Ga5 In2 Sb7 (space group R3m) by PBEsol → Voigt–Reuss–Hill shear modulus 25.88 GPa, E<sub>Hill</sub> 65.81 GPa, C11 84.98 GPa, C12 30.82 GPa, C13 26.69 GPa, C33 94.21 GPa
In3Al2As3P2 (space group Cm) by PET-OMAD-S (machine-learned potential) → Voigt–Reuss–Hill shear modulus 29.98 GPa, E<sub>Hill</sub> 77.78 GPa, maximum zone-centre phonon frequency ω<sub>max</sub> of the modelled cell 408.9 cm-1, Poisson's ratio (Hill) 0.297, empirically estimated Vickers hardness 4.527 GPa, v<sub>L</sub> (polycrystal) 4.759 km/s
Cd3 Pb1 S1 Se3 (space group Cm) by SevenNet-0+D3(BJ) (machine-learned potential) → Voigt–Reuss–Hill shear modulus 7.11 GPa, E<sub>Hill</sub> 20.11 GPa, maximum zone-centre phonon frequency ω<sub>max</sub> of the modelled cell 253.1 cm-1, energy relative to the composition-weighted average of PbCd<sub>3</sub>Se<sub>4</sub> and PbCd<sub>3</sub>S<sub>4</sub> in their I-42m forms -1.808 meV/atom, Poisson's ratio (Hill) 0.414, v<sub>L</sub> (polycrystal) 2.929 km/s
Be4 O1 Se3 (space group P-43m) by PET-OMat-S (machine-learned potential) → Voigt–Reuss–Hill shear modulus 67.30 GPa, E<sub>Hill</sub> 163.3 GPa, maximum zone-centre phonon frequency ω<sub>max</sub> of the modelled cell 636.1 cm-1, energy relative to the composition-weighted average of BeSe and BeO in their F-43m forms 261.6 meV/atom, Poisson's ratio (Hill) 0.213, v<sub>L</sub> (polycrystal) 6.638 km/s
Cl6 Na2 Rb1 Y1 (space group R3) by PET-OMAD-S (machine-learned potential) → Voigt–Reuss–Hill shear modulus 6.28 GPa, E<sub>Hill</sub> 16.74 GPa, C11 25.46 GPa, C12 14.29 GPa, C13 11.93 GPa, C33 24.11 GPa
Cs2ZnCl4F (space group P4/mmm) by SevenNet-l3i5 (machine-learned potential) → Voigt–Reuss–Hill shear modulus 7.41 GPa, E<sub>Hill</sub> 18.99 GPa, C11 19.30 GPa, C12 8.03 GPa, C13 12.88 GPa, C33 30.67 GPa
C1 Ge2 Pb5 (space group I-42m) by PET-MAD-S 1.6 (machine-learned potential) → Voigt–Reuss–Hill shear modulus 20.39 GPa, E<sub>Hill</sub> 53.67 GPa, C11 69.90 GPa, C12 40.54 GPa, C13 38.04 GPa, C33 65.67 GPa
BaCuSn3 (space group I4mm) by PET-OMat-S (machine-learned potential) → Voigt–Reuss–Hill shear modulus 16.53 GPa, E<sub>Hill</sub> 44.37 GPa, C11 61.27 GPa, C12 46.11 GPa, C13 34.69 GPa, C33 67.97 GPa